Computed values

the gas-phase ion-pair formation e⁻ + PH2(OMe) → PH2⁻ + OCH3⁺ (rearranged) + e⁻ / r2SCAN-D4//ωB97X-D3(BJ) (remark: not checked against measurements) / thermochemical onset at 0 K 9.37 eV